[r2SCAN meta-GGA] Cr1 Na1 S2 in C2/m, no. 12: net spin moment = 0.00 μ_B/atom
[HSE06@PBE] Cl6 Na1 Nb1, atomically thin sheet: calculated energy gap = 3.99 eV